## tetragonal Lu₂NbVCo₈ intermetallic (space group P4̄m2, No. 115), SL with (m, n) = (1, 1)
DFT-PBEsol results
average DOS within approximately ±0.4 eV of the Fermi level: 1.415 states/eV per atom
degree of spin polarisation around E_F: -20.55 %

## tetragonal platinum indium gallium silicide (Pt₂InGaSi₂) (space group P4̄m2, No. 115), SL with (m, n) = (1, 1)
hybrid DFT (HSE06) results
average DOS within approximately ±0.4 eV of the Fermi level: 0.265 states/eV per atom